DFT-r2SCAN gives monoclinic BaHo₄Si₅O₁₇ (P2₁/m) a shear modulus of 56.1 GPa, a modulus of elasticity of 146 GPa, a Poisson ratio (ν) of 0.30, a crystallographic density Dx of 5.62 g/cm³, a bulk modulus under hydrostatic loading of 121 GPa and a universal anisotropy of 0.73.